{"compound": "Ni5S4", "space_group": "#121", "method": "r²SCAN", "wavelength (dip in reflectance) [nm]": 460, "reflectance (dip in reflectance) [%]": 45}
{"compound": "Ca2Pd3AgAs4", "space_group": "P-4m2", "method": "r²SCAN", "wavelength (dip in reflectance) [nm]": 470, "reflectance (dip in reflectance) [%]": 25}
{"compound": "Co2CrGa", "space_group": "P4/mmm", "method": "r²SCAN", "wavelength (dip in reflectance) [nm]": 740, "reflectance (dip in reflectance) [%]": 49}
{"compound": "SrPdSb2", "space_group": "#63", "method": "r²SCAN+rVV10", "wavelength (dip in reflectance) [nm]": 460, "reflectance (dip in reflectance) [%]": 36}
{"compound": "SrMg4Ir", "space_group": "#51", "method": "r²SCAN", "wavelength (dip in reflectance) [nm]": 490, "reflectance (dip in reflectance) [%]": 50}
{"compound": "CrFeAl", "space_group": "I4mm", "method": "r²SCAN", "wavelength (dip in reflectance) [nm]": 720, "reflectance (dip in reflectance) [%]": 51}
{"compound": "CaRh2B2", "space_group": "#70", "method": "r²SCAN", "wavelength (dip in reflectance) [nm]": 720, "reflectance (dip in reflectance) [%]": 44}
{"compound": "VMnRuAl", "space_group": "#99", "method": "r²SCAN", "wavelength (dip in reflectance) [nm]": 480, "reflectance (dip in reflectance) [%]": 51}
{"compound": "BaPdAl4", "space_group": "#51", "method": "r²SCAN", "wavelength (dip in reflectance) [nm]": 630, "reflectance (dip in reflectance) [%]": 53}
{"compound": "La2Ni4GaSb3", "space_group": "#115", "method": "r²SCAN", "wavelength (dip in reflectance) [nm]": 690, "reflectance (dip in reflectance) [%]": 42}
{"compound": "Y3HgCd3Ga2", "space_group": "#189", "method": "r²SCAN", "wavelength (dip in reflectance) [nm]": 720, "reflectance (dip in reflectance) [%]": 51}
{"compound": "Sc4CS2", "space_group": "#65", "method": "r²SCAN", "wavelength (dip in reflectance) [nm]": 540, "reflectance (dip in reflectance) [%]": 27}